Compound, Space group, System, measured, Functional, Remark, Result
MgCo2In, P4/mmm, -, -, MACE-MPA-0 (machine-learned potential), -, formation energy 0.1 eV per atom
ZrPtAl, P-62m, -, -, HSE06, "doubtful: the average over energy may be far from the value at the Fermi level itself, and can even change the other way", density of states within about 0.2 eV of the Fermi level 0.502 states/eV per atom
NbTl2O3F, I4mm, "uniaxial ε_[100] = -1.5%, ε_⊥ = 0", -, PBEsol, doubtful, electron effective mass 0.44 electron masses
karrooite (Ti2MgO5), -, (010)-plane biaxial strain: -1.6%, -, r2SCAN, -, longest distance from O to its first shell of neighbours 2.192 Å; strain normal to the (010) plane 1.393 %
Mg2ZnCoF8, P-1, +1.12% shear strain between [100] and [001], -, r2SCAN, -, calculated band gap 1.9 eV
C2HgN2, I-42d, under +4.5% shear between [110] and [001], "unstrained C2HgN2 (tetragonal, I-42d): refractive index 1.645 (at 589 nm, single value for anisotropic crystal)", HSE06+BSE, -, binding energy of the lowest direct exciton 1.573 eV; energy of the lowest bright exciton 5.123 eV; refractive index at 589 nm with excitons 1.740
AlGaBAs3, Cm, -, -, r2SCAN, -, hole mass (harmonic mean over directions) 0.194 m_e; shear modulus (Hill average) 60.64 GPa; Young's modulus (Hill average) 148.0 GPa; Poisson's ratio (Hill average) 0.220; Vickers hardness (empirical estimate) 9.157 GPa
PtCo4W, F-43m, -, -, r2SCAN, -, magnetic moment 1.0 μB per atom
Sc2Hf5ZrN8, I4/mmm, -1% biaxial strain in the (110) plane, -, r2SCAN-L, -, density of states within about 0.4 eV of the Fermi level 0.284 states/eV per atom
V4W, I4/m, "(001) in-plane biaxial strain of +2%, no out-of-plane cell relaxation", -, PBEsol, -, "density of states within about 0.2 eV of the Fermi level 1.454 states/eV per atom; energy relative to the unstrained cell 15.79 meV/atom; mean in-plane stress, positive in tension 9.033 GPa"
Cd2Pd5Mg, I4/mmm, -, -, PET-MAD-S 1.6 (machine-learned potential), -, bulk modulus 120 GPa
VPbO3, P21/m, ferromagnetic (010) planes stacked antiferromagnetically, -, ωB97X, -, calculated band gap 8.2 eV
Zn2HgPbSe4, P3m1, -, -, r2SCAN, -, volume 28 Å³ per atom
Pt4ZrHfLi2La2, C222, -, -, AM05, -, density of states within about 0.2 eV of the Fermi level 0.668 states/eV per atom
HfTe2I2, P-1, -, -, vdW-DF3-opt1, -, calculated band gap 0.9 eV
Cu3CS4, I-42m, +0.5% uniaxial strain along [001], -, r2SCAN+D3(BJ)-ATM, -, volume 15 Å³ per atom